the third transition state in the aqueous cleavage of the Al-P bond of AlCl2(H2O)-PH2 (a cluster model of AlP) by HCl, 3 further explicit waters, etchant at 1 mol/L, its parts already together, a path on which the metal first binds the new group; at this point: Al-P breaks / B3LYP-D4/C-PCM / distance between the central Al and the leaving P 3.121 Å / imaginary-mode frequency νi (magnitude) 54 cm⁻¹